{"compound": "Ge₃Sn₂SiN₈", "space_group": "Pm", "system": "+3% axial strain in the [100] direction", "method": "PBEsol+D3(BJ)", "calculated E_gap [eV]": 1.3}
{"compound": "InGa₂AlSb₄", "space_group": "Cm", "method": "DFT-LDA", "formation energy per atom [eV/atom]": -0.1}
{"compound": "LaNbO₄", "space_group": "P-4m2", "method": "SevenNet-0 (machine-learned potential)", "min. optical phonon freq. at Γ (imag. as negative) [cm-1]": -186.3}
{"compound": "NaLaSn2O6", "space_group": "Fm-3m", "method": "GGA-PBE", "formation energy per atom [eV/atom]": -2.0}
{"compound": "ZnGeO2", "space_group": "P4mm", "method": "rev-vdW-DF2", "calculated density [g/cc]": 4.692, "mean nearest-neighbor separation [Å]": 2.022, "a [Å]": 3.789, "lattice parameter c [Å]": 4.192, "mean bond length between the Zn site and its 4 nearest neighbours [Å]": 1.991}
{"compound": "NaBiS2", "space_group": "R-3m", "method": "PW91", "remark": "doubtful", "directionally averaged hole effective mass (harmonic mean) [m_e]": 0.840}
{"compound": "InGa₄N₅", "space_group": "I-4m2", "method": "PET-OMAD-S+D3(BJ) (machine-learned potential)", "min. optical phonon freq. at Γ (imag. as negative) [cm-1]": 90.62}
{"compound": "Ga4PAs2Sb", "space_group": "Amm2", "method": "PET-OMat-S (machine-learned potential)", "formation energy per atom [eV/atom]": -0.3}
{"compound": "Si₂CGe", "space_group": "I-42d", "method": "WC", "calculated E_gap [eV]": 0.5}
{"compound": "LaY₃Al₈", "space_group": "P-4m2", "method": "PET-OMat-S (machine-learned potential)", "volume [Å3/atom]": 21}
{"compound": "Ge₂VSbTe₅", "space_group": "P3m1", "system": "+0.8% (0001) biaxial strain", "method": "DFT-LDA", "N(E) within ~0.2 eV of EF [states/eV per atom]": 0.449, "spin polarization P close to the Fermi level [%]": 91.04, "largest local magnetic moment (spin contribution) [μB]": 1.979}
{"compound": "InAl", "space_group": "R-3m", "method": "PET-OMat-S (machine-learned potential)", "remark": "doubtful: it relaxed to a cell whose proportions differ from the given one's by over 8%", "volume [Å3/atom]": 22}
{"compound": "cubic CaF₂", "system": "-1.5% axial strain in the [110] direction", "method": "GW (G0W0@PBE)", "calculated E_gap [eV]": 10.5, "experiment": "unstrained CaF2 (fluorite, Fm-3m): band gap = 12.0 eV"}
{"compound": "Cd₅S₄Te", "space_group": "R3m", "system": "-1.5% axial strain in the [0001] direction", "method": "SevenNet-0 (machine-learned potential)", "volume [Å3/atom]": 28}
{"compound": "cattierite (CoS₂)", "system": "treated as non-magnetic", "method": "GGA-PBEsol", "remark": "doubtful", "N(E) within ~0.4 eV of EF [states/eV per atom]": 0.755}
{"compound": "Ti₂MoPtSi₄", "space_group": "Pm", "system": "+3% biaxial strain parallel to (001), zero out-of-plane strain", "method": "r²SCAN", "N(E) within ~0.2 eV of EF [states/eV per atom]": 0.626, "average of the two in-plane principal stresses (tension taken as positive) [GPa]": 10.03}